Calculated properties

Sr5Ti4O13 in the Ruddlesden-Popper structure with lanthanum on strontium sites and scandium on titanium sites (2 La and 2 Sc in 2 formula units), lowest arrangement found, stress-free, space group P-1, the ideal Ruddlesden-Popper cell's axes a ≤ b, single domain at 0 K and fixed strain by LDA (remark: the same calculation in r2SCAN+rVV10 missed its lab check) → average static permittivity ⟨ε_s⟩ 72.6, static dielectric constant along a 99.4, static dielectric constant along b 88.3, ε_c(0) 30.0
anatase-phase TiO2 with 1 Ti replaced by Sc and 1 O replaced by Cl in a cell of 16 formula units, lowest arrangement found, stress-free, space group Pm, the ideal anatase cell's axes a ≤ b, single domain at 0 K and fixed strain by PBEsol (remark: the same calculation in r2SCAN+rVV10 missed its lab check; the cell is polar, so this may be a frozen ferroelectric's response) → average static permittivity ⟨ε_s⟩ 58.3, static dielectric constant along a 67.7, static dielectric constant along b 79.7, ε_c(0) 27.5